formula & symmetry & system & theory & remark & result \\
\hline
GaN with dual cation substitution by Zn (16.7%) and Nb (8.33%) in the layered-hexagonal (h-BN-type) phase, layers held planar & - & relaxed lattice parameters and positions (zero stress), one Ga$_{36}$Zn$_8$Nb$_4$N$_{48}$ SQS, no configurational averaging & DFT-PBEsol & not checked against measurements & E − E$_{wz}$ 346.3 meV per formula unit \\
SiOCH, modeled as methylated amorphous SiO$_2$ with 2.8 Si-CH$_3$ and 1.4 OH per nm² & - & reaction O-H* + Mo(cht)(CO)3 → O-Mo(CO)3(cht·H)* (Mo(cht)(CO)3 = tricarbonyl(cycloheptatriene)molybdenum), 1.45 nm² surface unit cell & r²SCAN+rVV10 & this method missed its lab check on barriers; a lower path may exist; a structure isn't fully relaxed; one patch of a glass that a learned potential made; the slab may have a lower form & barrier height measured from the adsorbed state 0.86 eV; E$_{TS}$ − E(separated reactants) 0.04 eV \\
amorphous gallium-zinc oxide (1:1 Ga:Zn) & - & Ga atom (bonded to 4 O; 3.49 Å from the defect) at interstitial H (charge -1; as H on metal; nearest metals Zn at 1.6 Å, Zn at 1.9 Å, Ga at 2.2 Å, Ga at 3.0 Å and Ga at 3.1 Å) & DFT-r2SCAN & such values missed their lab check; a learned potential made the glass; usually not the lowest form at this charge & nuclear quadrupole coupling constant C_Q of ⁷¹Ga -10.3 MHz; quadrupolar asymmetry parameter η$_Q$ 0.11 \\
wurtzite Al$_{0.67}$Sc$_{0.33}$N co-doped with Zn (8.33% of cation sites) and Ti (8.33% of cation sites) & - & relaxed lattice parameters and positions (zero stress), one Al$_{24}$Sc$_{16}$Ti$_4$Zn$_4$N$_{48}$ SQS, no configurational averaging & DFT-PBEsol & - & c-axis longitudinal acoustic velocity with piezoelectric stiffening 7.59 km s⁻¹ \\
pristine NiAl(110) & - & Al atom (bonded to 3 C, and to 2 Ni and Al of the surface) of intact adsorbed AlMe3, surface concentration Γ = 1.08 nm⁻² & r²SCAN ΔSCF on r²SCAN+rVV10 geometries & its lab check passed, but had no case like this; its calibration, in a metal, may not carry over & aluminum 2p3/2 electron binding energy below the Fermi level after calibration against a single experimental peak 72.35 eV \\
β-Si$_3$N$_4$(0001) surface with OH and NH densities of 6.0 and 6.0 nm⁻², respectively & - & reaction O-H* + Ru(cymene)(chd) → O-Ru(chd)(cymene·H)* (Ru(cymene)(chd) = (1,3-cyclohexadiene)(p-cymene)ruthenium), 1.50 nm² surface unit cell & HSE06-D3(BJ)//r²SCAN+rVV10 & not checked against measurements; the slab has a lower form & ΔE$_r$ for forming the adsorbed products from the non-interacting reactants, with the surface annealed -0.01 eV \\
BaAlGe & P$\bar{6}$m2, hexagonal & r²SCAN geometry & DFT-r2SCAN & the lattice has imaginary phonons at 295 K in one or more functionals & product of bulk resistivity and electron mean free path for current along a, with constant mean free path 18.2 ×10⁻¹⁶ Ω m²; ρ₀λ product along c (constant mean free path approximation) 42.3 ×10⁻¹⁶ Ω m²; resistivity-mean free path product ρλ in the constant-λ approximation (from the orientationally averaged conductivity) 22.5 ×10⁻¹⁶ Ω m² \\
hydroxylated m-ZrO$_2$($\bar{1}$11), OH_br density = 4.5 nm⁻² (br = bridging) & - & reaction O-H* + (O)2Zr(NMe2)2* → (O)3Zr(NMe2)* + HNMe2 (later ligand exchange; following O-H* + Zr(NMe2)4 → O-Zr(NMe2)3* + HNMe2 and then O-H* + O-Zr(NMe2)3* → (O)2Zr(NMe2)2* + HNMe2; the grafted Zr is bonded to four O of the surface), surface cell area 1.33 nm² & r²SCAN+rVV10 & not checked against measurements; may be largely strain & ΔE$_{des}$ of the gaseous product 1.64 eV \\
an isolated pair of neutral Br and Lu atoms & - & lowest electronic state found, spin-unrestricted & scalar-relativistic CCSD(T) & unlike r2SCAN's & net number of unpaired spins at a separation of 1 Å 2 \\
amorphous multicomponent oxide with In, Ga and Zn cations in a mole ratio of 1:1:2 & - & O atom (bonded to 1 In and 2 Ga; 1.74 Å from the defect) at interstitial H (charge +1; as a hydroxyl; nearest metals Zn at 2.3 Å, Zn at 2.5 Å, Ga at 2.5 Å, In at 2.9 Å and Ga at 3.0 Å) & HSE06 on r²SCAN geometries & such values missed their lab check; a learned potential made the glass & ¹⁷O quadrupole coupling constant (C_Q) -3.97 MHz \\
elementary step CH$_2$NH* → CH$_2$* + NH* on NiSi(111) with mixed Ni/Si termination & - & - & r²SCAN+rVV10//rev-vdW-DF2 & the same calculation in rev-vdW-DF2 missed its lab check & activation barrier relative to the adsorbed reactant 1.14 eV; TS energy vs. gas-phase reactant -1.64 eV \\
gas-phase conversion of SiCl$_4$ to SiHCl$_2$SiCl$_3$ via silylation by SiH$_2$Cl$_2$ with release of HCl & - & - & ωB97X-D3(BJ) & - & ΔS$_r$(T = 298 K, P = 1 bar) 1.5 J/(mol K); vibrational zero-point term in Δ$_r$H -6.0 kJ/mol \\